Task: estimate the r2SCAN result for La2Pt6P3 [I4_1/amd, no. 141].
Answer: La-5d N(E_F) per eV per La atom 0.39, La-4f N(E_F) per eV per La atom 0.050, Pt-5d N(E_F) per eV per Pt atom 0.45 and P-3p N(E_F) per eV per P atom 0.30